First-principles data

Tersoff (force field) gives bct silicon [I4/mmm, #139] a Hill shear modulus of 39.08 GPa, an E_Hill of 102.3 GPa, a C11 of 141.0 GPa, a C12 of 54.95 GPa, a C13 of 56.51 GPa and a C33 of 192.3 GPa. In experiments on Si (Fd-3m), the shear modulus is 66.7 GPa (298 K, Voigt-Reuss-Hill average). In experiments on Si (phase not stated), the Young's modulus is 165 GPa (melt-infiltrated phase in composite matrix, nanoindentation).
RPBE predicts that GaSb [P4/mmm] has a mean density of states in a window of roughly ±0.2 eV centred on EF of 0.416 states/eV per atom.